First-principles data

When an In atom (bonded to 5 O; 2.76 Å from the defect) at interstitial H (charge -1; as a hydroxyl; nearest metals Zn at 2.6 Å, Zn at 2.6 Å, In at 2.6 Å, In at 2.8 Å and In at 2.8 Å) in amorphous 2:1:3 indium-gallium-zinc oxide is calculated with LAK on r2SCAN geometries (remark: such values missed their lab check, which had only other elements; a learned potential made the glass; it may ionize in a larger cell; metals trap two of the electrons, and in HSE06 such forms are almost never as stable as charge +1; includes a lasting rearrangement of the glass), the QCC C_Q for In-115 is -172 MHz.